Calculated properties

HfZrI4Cl2 (C2, monoclinic) | r2SCAN+D3(BJ) | minimum distance from Hf to its nearest neighbors 2.512 Å | longest Hf bond length in the first coordination shell 2.512 Å
Hf2STe3 (C2/m) | r2SCAN+D3(BJ) | minimum distance from Hf to its nearest neighbors 2.523 Å
Hf3S5Se (Cm, monoclinic) | HSE06+D3 | minimum distance from Hf to its nearest neighbors 2.521 Å | longest Hf bond length in the first coordination shell 2.661 Å
HfNb3Si2Ge2 (Pm, monoclinic) | DFT-r2SCAN | minimum distance from Hf to its nearest neighbors 2.635 Å | longest Hf bond length in the first coordination shell 2.772 Å